Computed values

| Crystal | Case | Method | ⟨d(Si–P)⟩ (defect Si, 4 neighbors, 64-site cell, 1 k-point) [angstrom] |
|---|---|---|---|
| zinc-blende GaP | substitutional silicon impurity at the gallium site neighboring a substitutional cadmium impurity at the gallium site, charge 0, Cs symmetry | PBEsol at r2SCAN's lattice | 2.284 |